Computed values

Task: estimate the DFT (r2SCAN) result for Si-site Al at the (101) twin boundary in NiSi (MnP structure type) (solute replacing Si at 2.6 Å from the GB plane, coverage of 1 atom per 1.01 nm²) (remark: not checked against measurements).
Answer: ΔE_seg from a substitutional site in bulk NiSi (negative = attractive) 0.18 eV